Calculated properties

tetragonal P42/nmc HfO2 with Ba and Ta substituting 6.25% and 12.5% of the cations, respectively (stress-free, one quasi-random Hf26Ta4Ba2O64 cell) was studied in r²SCAN+rVV10 (remark: the tetragonal cell is distorted, and is tetragonal only on average), where its mean Born effective charge of Ta equals 6.20 e, its mean Born effective charge of Hf equals 5.26 e, its mean Born effective charge of Ba equals 2.88 e and its mean Born effective charge of O equals -2.61 e.